Calculated properties

PBEsol ΔSCF on r2SCAN+rVV10 geometries gives a surface Rh atom (bonded to 9 Rh, and to Si of the adsorbate; 0.1 Å above the adsorbate-free surface's top heavy atom) beside the adsorbed product of the step SiCl4 → SiCl3* + Cl* on adsorbate-free Rh(111) (adsorption density 1.01 nm⁻²) (remark: its lab check passed, but had no case like this; the product may have lower forms) a core-level Rh 3d5/2 binding energy (from the Fermi level, calibrated to one measured line) of 307.11 eV and a core-level Rh 3d5/2 binding-energy shift (relative to the substrate's own line) of -0.10 eV.